Computed values

Compound & Symmetry & System & Functional & Remark & Surface energy σ [J/m^2] \\
\hline
Ca(OH)Cl & P63mc & (10-13) surface & r2SCAN+rVV10 & - & 0.6 \\
RbAsO$_2$(100) slab & Pbcm, #57 & - & r2SCAN+rVV10 & - & 0.2 \\
Ti$_6$O(11-22) slab & P-31c, #163 & - & r2SCAN meta-GGA & - & 2.1 \\
Sc2IrIn8 & P4/mmm & (101) surface & r2SCAN meta-GGA & - & 0.8 \\
CdVO3 & Pnma & (011) surface & r2SCAN meta-GGA & - & 0.8 \\
AlNbHf$_2$(210) slab & Fm-3m, #225 & - & r2SCAN meta-GGA & - & 2.1 \\
Cd2Pb2Sb3P & C2 & (111) surface & r2SCAN+rVV10 & - & 0.4 \\
ZnV$_4$(103) slab & I4/mmm, #139 & - & r2SCAN meta-GGA & - & 2.2 \\
Al$_3$Zr$_2$(001) slab & Fdd2, #43 & - & r2SCAN meta-GGA & - & 2.1 \\
B2 MgDy(100) slab & - & - & r2SCAN meta-GGA & - & 1.0 \\
half-Heusler NiYSb(100) slab & - & ISPIN = 1 & r2SCAN meta-GGA & - & 1.3 \\
KNb4O5F & P4/mmm & (001) surface & r2SCAN meta-GGA & - & 0.6 \\
NaAlPH & P63mc & (0001) surface & r2SCAN meta-GGA & may be polar & 1.3 \\
GdNi3 & R-3m & (01-15) surface & r2SCAN meta-GGA & perhaps lowered by a distortion & 1.7 \\
PdNi$_2$P(100) slab & I-4, #82 & ISPIN = 1 & r2SCAN meta-GGA & - & 1.5 \\
IrBa$_3$O$_6$(11-1) slab & C2/m, #12 & - & r2SCAN meta-GGA & - & 0.8 \\
Ba3Sb2O8 & R-3m & (0001) surface & r2SCAN meta-GGA & - & 0.7 \\
Cr$_2$CdSeS$_3$(110) slab & Imm2, #44 & - & r2SCAN meta-GGA & - & 0.7 \\
Pt$_2$Si$_3$(10-11) slab & P6$_3$/mmc, #194 & - & r2SCAN meta-GGA & - & 1.3 \\
Ni$_4$Ti$_3$As$_4$(011) slab & Immm, #71 & - & r2SCAN meta-GGA & - & 1.2 \\
TiOsGe & Ima2 & (101) surface & r2SCAN meta-GGA & - & 1.9 \\
Gd(C$_6$H$_4$O$_3$N)(SO$_4$)·2H$_2$O(010) slab & P-1, #2 & - & r2SCAN+rVV10 & - & 0.2 \\
ErZnAsO & P4/nmm & (001) surface & r2SCAN meta-GGA & - & 0.8 \\
GaLuO$_3$(11-20) slab & P6$_3$cm, #185 & - & r2SCAN meta-GGA & - & 1.0 \\
tetragonal Pr4CuS3 & I4/mmm, no. 139 & (001) face & r2SCAN meta-GGA & - & 0.7 \\
In$_4$Cr(110) slab & Im-3m, #229 & - & r2SCAN meta-GGA & - & 0.8 \\
BaSrYNbO6 & F-43m & (110) surface & r2SCAN meta-GGA & - & 1.4 \\
Ti$_5$Si$_4$(100) slab & P4$_1$2$_1$2, #92 & - & r2SCAN meta-GGA & - & 2.2 \\
ordered InSb$_{0.5}$P$_{0.5}$(102) slab & I-42d, #122 & - & r2SCAN meta-GGA & - & 0.6 \\
NbNiSr$_2$O$_6$(121) slab & I4/m, #87 & - & r2SCAN meta-GGA & - & 1.1 \\
Ga$_5$Rh$_3$Tb$_2$(211) slab & Ibam, #72 & - & r2SCAN meta-GGA & - & 1.5 \\
YMoFe11 & Imm2 & (101) surface & r2SCAN meta-GGA & - & 2.2 \\